Computed values

## BaCo2(AsO4)2 (R-3)
r2SCAN+U results
remark: the magnetic order is undecided
magnetization M: 0.46 Bohr magnetons per atom

## SrLaRhTiO<sub>6</sub> (P2<sub>1</sub>)
revTPSS results
volume: 12.1 Å3/atom

## full-Heusler Ru<sub>2</sub>TiSi
r2SCAN results
ΔE<sub>f</sub>: -0.97 eV per atom

## Li<sub>3</sub>Sc<sub>4</sub>Ni<sub>4</sub>Zn<sub>3</sub>Sb<sub>7</sub> (R3)
HSE06 results
magnetization M: 0.00 Bohr magnetons per atom

## AgAl<sub>3</sub> (Pm-3m)
r2SCAN results
B<sub>0</sub>: 94 GPa

## ordered MnGe<sub>0.25</sub>Si<sub>0.75</sub> (Pm)
r2SCAN results
volume: 13.7 Å3/atom

## cinnabar-type HgSe (P3<sub>1</sub>21), temperature: 300
derived from AMSET without the carriers' screening of phonons (r2SCAN's bands fitted to HSE06's, with spin-orbit coupling), and from the phonons' Boltzmann equation (r2SCAN+rVV10) results
peak n-type ZT at 600 K with the lattice thermal conductivity scaled from 300 K: 0.71

## Hg<sub>2</sub>Cd<sub>2</sub>GeS<sub>6</sub> (Cc), temperature: 300
Boltzmann equation in the hybrid HSE06 results
orientationally averaged κ<sub>ph</sub> at room temperature from the BTE with HSE06 force constants: 0.88 W m-1 K-1
lattice contribution to the thermal conductivity at room temperature, minimized over direction (Boltzmann equation, HSE06 hybrid functional): 0.68 W m-1 K-1
κ<sub>ph</sub> anisotropy ratio (max/min, 300 K, HSE06-BTE): 1.54
average phonon linewidth-to-frequency ratio at room temperature from the Boltzmann transport equation with HSE06: 4.32 %
relative coherence contribution to the lattice thermal conductivity at room temperature (BTE, HSE06): 16.69 %